At the r²SCAN+D3(BJ)-ATM level, the neutral oxygen vacancy (VO) (next to 1 Ge, 1 Hf and 1 Si) in orthorhombic Hf₂GeSiO₈ (Cmmm) (24-atom cell, chemical potentials of the pure elements) shows a formation energy E_f of 4.1 eV.
At the r²SCAN+SOC level, a neutral W vacancy (site 2 of 2) in Ti2TaW2N5 (P3m1) (40-atom cell, from the pure elements) (remark: doubtful: it includes the strain energy of another functional's geometry) shows a formation energy E_f of -0.1 eV.